Relaxed structures from a DFT study of Zn on Ga's site in Ga3AlAs4 (P-43m)

They can include metastable forms and reference structures, such as a clean host or a free molecule. Learned potentials proposed many of the starting structures, and made any amorphous part.

A periodic cell (Al6As24Ga17Zn, charge -1), relaxed in r2SCAN with forces of up to 0.17 eV/Å left:
48
Lattice="-5.6712 -5.6712 5.6712 -5.6712 5.6712 5.6712 -5.6712 0 -11.3425" pbc="T T T"
As -7.083 -1.409 -9.924
Ga -8.492 0.002 -8.47
As -9.928 -1.422 -7.072
As -7.06 1.428 -7.107
Ga -8.519 -2.874 -5.658
Al -5.703 0.001 -5.676
Ga -8.491 2.797 -5.688
As -4.253 1.411 -4.265
As -9.949 -4.244 -4.237
As -12.733 -1.43 -4.242
As -7.099 -1.424 -4.249
As -9.924 1.411 -4.25
Zn -11.338 -2.832 -2.838
Ga -5.684 -2.833 -2.827
Ga -8.519 -0.014 -2.809
Ga -2.833 0.005 -2.836
Ga -11.34 2.83 -2.835
As -7.104 -4.258 -1.417
As -15.582 -1.422 -1.422
As -9.946 -1.428 -1.428
As -4.255 -1.413 -1.413
As -12.754 1.41 -1.42
As -7.079 1.423 -1.419
As -9.928 4.265 -1.417
Ga -8.522 -2.808 -0.013
Al -16.982 0 0.006
Al -11.319 -0.005 -0.009
Al -5.667 0.01 0.007
Ga -8.51 2.839 -0.007
As -12.755 -1.422 1.402
As -7.083 -1.415 1.421
As -9.929 1.428 1.425
As -4.235 1.413 1.418
As -7.084 4.257 1.413
Ga -11.338 -2.833 2.823
Ga -5.672 -2.834 2.848
Ga -14.189 0.002 2.8
Ga -8.504 0.007 2.837
Ga -5.655 2.839 2.826
As -7.078 1.429 4.246
As -7.085 -4.26 4.267
As -9.928 -1.414 4.252
Ga -8.489 -2.808 5.683
Al -11.345 0.01 5.666
Al -5.69 -0.003 5.682
Ga -8.5 2.839 5.675
As -9.928 1.423 7.091
Ga -8.488 -0.014 8.48

A periodic cell (Al12As48Ga35Zn, charge -1), relaxed in r2SCAN:
96
Lattice="5.6712 11.3425 5.6712 5.6712 5.6712 -11.3425 -5.6712 11.3425 -5.6712" pbc="T T T"
As 1.408 18.433 -15.588
Ga 2.833 11.341 -14.175
Ga 0.002 14.19 -14.176
Ga 2.822 22.667 -14.148
As 1.415 15.61 -12.757
As 4.243 18.427 -12.761
Al -0.031 17.021 -11.353
Ga 2.822 19.876 -11.36
Ga 2.848 8.529 -11.33
Al 0.002 11.344 -11.346
Al 5.644 11.328 -11.334
Ga 2.829 14.18 -11.35
Al 5.67 22.688 -11.341
As 4.263 9.916 -9.923
As 7.084 12.743 -9.923
As 1.414 12.762 -9.929
As -1.419 15.59 -9.92
As 4.254 15.594 -9.928
As 1.415 18.428 -9.941
As 7.084 18.426 -9.927
As 4.258 21.267 -9.926
As 7.087 24.104 -9.924
Ga 2.849 5.68 -8.475
Ga 0.01 8.504 -8.51
Zn 5.671 8.505 -8.516
Ga -2.828 11.338 -8.504
Ga 2.847 11.326 -8.539
Ga -0.001 14.172 -8.511
Ga 5.671 14.167 -8.506
Ga 2.83 17.016 -8.515
Ga 8.508 17.013 -8.502
Ga 5.67 19.851 -8.507
Ga 2.837 22.687 -8.51
As 4.268 7.095 -7.1
As 1.427 9.921 -7.091
As 7.073 9.915 -7.096
As 4.254 12.746 -7.092
As -1.41 12.758 -7.09
As 1.416 15.596 -7.09
As 7.088 15.592 -7.085
As 4.254 18.427 -7.089
As 9.924 18.423 -7.076
As 1.412 21.267 -7.092
As 7.082 21.264 -7.09
As 4.255 24.103 -7.089
Al -0.001 5.667 -5.665
Ga -2.83 8.506 -5.671
Ga 2.848 8.472 -5.689
Al -5.641 11.349 -5.661
Al 0.007 11.333 -5.682
Al 5.695 11.33 -5.683
Ga -2.848 14.144 -5.655
Ga 2.837 14.169 -5.679
Ga 8.517 14.18 -5.661
Al -0.009 17.002 -5.671
Al 5.679 17.016 -5.668
Ga 2.832 19.847 -5.675
As -1.404 9.92 -4.258
As 4.256 9.919 -4.268
As 1.416 12.754 -4.256
As 7.083 12.763 -4.252
As -1.426 15.594 -4.254
As 4.255 15.595 -4.26
As 9.929 15.61 -4.254
As 1.415 18.42 -4.26
As 7.1 18.425 -4.254
As 4.257 21.264 -4.26
As 1.412 7.086 -4.249
Ga -2.845 11.346 -2.866
Ga -0.001 2.83 -2.821
Ga 2.825 5.66 -2.832
Ga -0.001 8.501 -2.835
Ga 5.669 8.499 -2.847
Ga 2.839 11.327 -2.843
Ga -0.009 14.171 -2.837
Ga 5.667 14.175 -2.833
Ga 2.837 17.008 -2.834
Ga 0.006 19.845 -2.837
As 1.415 4.247 -1.403
As -1.417 7.09 -1.419
As 4.251 7.083 -1.418
As 1.416 9.921 -1.413
As 4.25 12.75 -1.417
As 1.412 15.594 -1.416
As 7.077 15.592 -1.415
As -1.413 18.434 -1.419
As 4.258 18.427 -1.418
As 1.418 21.261 -1.423
Ga 2.829 8.493 0.008
Al -0.008 11.343 -0.006
Al 5.672 11.339 0.003
Ga 2.835 14.174 0.002
Ga 8.503 14.178 0
As 4.253 9.922 1.416
As 7.088 12.756 1.422
As 4.254 15.592 1.421

A periodic cell (Al6As24Ga17Zn, charge -1), relaxed in HSE06:
48
Lattice="-5.6712 -5.6712 5.6712 -5.6712 5.6712 5.6712 -5.6712 0 -11.3425" pbc="T T T"
As -7.082 -1.411 -9.926
Ga -8.495 -0.001 -8.476
As -9.926 -1.422 -7.075
As -7.074 1.412 -7.093
Ga -8.516 -2.87 -5.659
Al -5.698 -0.001 -5.672
Ga -8.494 2.801 -5.685
As -12.749 -1.418 -4.255
As -9.926 1.413 -4.251
As -4.252 1.413 -4.261
As -9.935 -4.258 -4.248
As -7.096 -1.424 -4.246
Zn -11.34 -2.834 -2.837
Ga -5.68 -2.833 -2.828
Ga -8.518 -0.01 -2.812
Ga -2.835 0.004 -2.836
Ga -11.34 2.83 -2.836
As -7.099 -4.256 -1.417
As -15.586 -1.424 -1.424
As -9.932 -1.417 -1.416
As -4.257 -1.412 -1.411
As -12.754 1.413 -1.42
As -7.079 1.423 -1.418
As -9.927 4.26 -1.416
Ga -8.518 -2.81 -0.009
Al -16.984 0 0.003
Al -11.321 -0.005 -0.008
Al -5.668 0.01 0.01
Ga -8.508 2.84 -0.004
As -12.754 -1.424 1.404
As -7.083 -1.415 1.424
As -9.928 1.427 1.422
As -4.238 1.415 1.417
As -7.082 4.26 1.413
Ga -11.339 -2.832 2.825
Ga -5.67 -2.833 2.847
Ga -14.185 -0.001 2.804
Ga -8.504 0.009 2.836
Ga -5.658 2.838 2.827
As -9.926 -1.413 4.249
As -7.08 1.428 4.25
As -7.086 -4.259 4.26
Ga -8.492 -2.81 5.679
Al -11.343 0.01 5.664
Al -5.689 -0.005 5.681
Ga -8.502 2.84 5.676
As -9.93 1.423 7.09
Ga -8.492 -0.011 8.482

A periodic cell (Al6As24Ga17Zn, net moment 1 μB), relaxed in HSE06 with forces of up to 0.11 eV/Å left:
48
Lattice="-5.6712 -5.6712 5.6712 -5.6712 5.6712 5.6712 -5.6712 0 -11.3425" pbc="T T T"
As -7.084 -1.408 -9.927
Ga -8.492 -0.011 -8.475
As -7.077 1.417 -7.09
Ga -8.52 -2.869 -5.666
Al -5.696 -0.008 -5.672
Ga -8.489 2.801 -5.679
As -12.747 -1.383 -4.253
As -7.1 -1.426 -4.254
As -9.925 1.426 -4.251
As -4.258 1.409 -4.257
As -9.93 -4.252 -4.249
Zn -11.341 -2.862 -2.837
Ga -5.684 -2.835 -2.832
Ga -8.509 -0.003 -2.833
Ga -2.834 -0.005 -2.836
Ga -11.34 2.834 -2.835
As -15.581 -1.424 -1.416
As -9.932 -1.382 -1.415
As -4.261 -1.412 -1.417
As -12.756 1.425 -1.421
As -7.083 1.425 -1.414
As -9.926 4.263 -1.414
Ga -8.527 -2.841 -0.016
Al -16.986 -0.008 0.004
Al -11.342 0.007 0.003
Al -5.665 0.006 0.005
Ga -8.506 2.839 -0.002
As -12.749 -1.425 1.413
As -7.095 -1.41 1.411
As -9.925 1.431 1.423
As -4.239 1.412 1.423
As -7.077 4.259 1.419
Ga -11.332 -2.838 2.834
Ga -5.676 -2.84 2.838
Ga -14.189 -0.013 2.804
Ga -8.504 0.008 2.836
Ga -5.653 2.836 2.831
As -12.769 1.413 4.247
As -7.081 1.432 4.249
As -7.08 -4.262 4.259
As -9.916 -1.408 4.26
As -4.261 -1.424 4.259
Ga -8.482 -2.837 5.686
Al -11.346 0.005 5.668
Al -5.67 0.007 5.67
Ga -8.503 2.839 5.671
As -9.928 1.426 7.084
Ga -8.501 -0.003 8.501

A periodic cell (Al6As24Ga17Zn, charge -1), relaxed in DD-RSH-CAM:
48
Lattice="-5.6712 -5.6712 5.6712 -5.6712 5.6712 5.6712 -5.6712 0 -11.3425" pbc="T T T"
As -7.08 -1.409 -9.929
Ga -8.496 -0.003 -8.475
As -9.93 -1.42 -7.071
As -7.075 1.404 -7.085
Ga -8.515 -2.87 -5.66
Al -5.698 -0.004 -5.669
Ga -8.495 2.801 -5.684
As -9.934 -4.266 -4.256
As -9.929 1.411 -4.253
As -4.254 1.409 -4.264
As -7.094 -1.423 -4.247
Zn -11.34 -2.833 -2.837
Ga -5.681 -2.833 -2.826
Ga -8.516 -0.008 -2.811
Ga -2.835 0.003 -2.836
Ga -11.34 2.832 -2.836
As -7.098 -4.259 -1.413
As -15.587 -1.422 -1.423
As -9.93 -1.409 -1.408
As -4.259 -1.409 -1.408
As -12.751 1.41 -1.418
As -7.075 1.422 -1.415
As -9.929 4.263 -1.413
Ga -8.517 -2.809 -0.007
Al -16.984 -0.003 0
Al -11.321 -0.001 -0.005
Al -5.668 0.01 0.01
Ga -8.508 2.839 -0.004
As -12.75 -1.422 1.401
As -7.079 -1.412 1.422
As -9.93 1.427 1.422
As -4.239 1.412 1.414
As -7.08 4.262 1.41
Ga -11.338 -2.833 2.823
Ga -5.671 -2.833 2.849
Ga -14.183 -0.003 2.804
Ga -8.504 0.009 2.836
Ga -5.657 2.838 2.825
As -7.078 1.428 4.25
As -7.085 -4.263 4.264
As -9.93 -1.41 4.25
Ga -8.493 -2.809 5.676
Al -11.343 0.01 5.664
Al -5.689 -0.002 5.678
Ga -8.502 2.84 5.675
As -7.08 -1.41 7.079
As -9.934 1.421 7.087
Ga -8.493 -0.009 8.482

A periodic cell (Al6As24Ga17Zn, net moment 1 μB), relaxed in DD-RSH-CAM with forces of up to 0.10 eV/Å left:
48
Lattice="-5.6712 -5.6712 5.6712 -5.6712 5.6712 5.6712 -5.6712 0 -11.3425" pbc="T T T"
As -7.082 -1.405 -9.93
Ga -8.493 -0.012 -8.474
As -7.076 1.41 -7.082
Ga -8.519 -2.87 -5.667
Al -5.696 -0.011 -5.669
Ga -8.49 2.8 -5.677
As -9.93 -4.259 -4.257
As -7.099 -1.425 -4.255
As -9.929 1.423 -4.253
As -4.26 1.405 -4.26
Zn -11.341 -2.858 -2.837
Ga -5.684 -2.836 -2.83
Ga -8.508 -0.001 -2.833
Ga -2.834 -0.006 -2.836
Ga -11.34 2.835 -2.835
As -15.582 -1.423 -1.414
As -9.929 -1.374 -1.404
As -4.263 -1.409 -1.414
As -12.753 1.422 -1.419
As -7.078 1.424 -1.411
As -9.928 4.266 -1.411
Ga -8.525 -2.841 -0.015
Al -16.985 -0.01 0.001
Al -11.341 0.01 0.006
Al -5.665 0.005 0.005
Ga -8.506 2.838 -0.002
As -12.746 -1.423 1.41
As -7.091 -1.407 1.409
As -9.927 1.43 1.423
As -4.241 1.409 1.42
As -7.075 4.261 1.416
Ga -11.33 -2.839 2.833
Ga -5.678 -2.841 2.839
Ga -14.188 -0.014 2.803
Ga -8.504 0.008 2.836
Ga -5.652 2.835 2.829
As -7.079 1.432 4.249
As -7.078 -4.266 4.262
As -9.92 -1.405 4.262
As -4.265 -1.422 4.262
As -12.767 1.409 4.25
Ga -8.484 -2.837 5.684
Al -11.346 0.005 5.668
Al -5.67 0.01 5.666
Ga -8.503 2.838 5.671
As -7.078 -1.375 7.079
As -9.933 1.425 7.081
Ga -8.503 -0.002 8.5
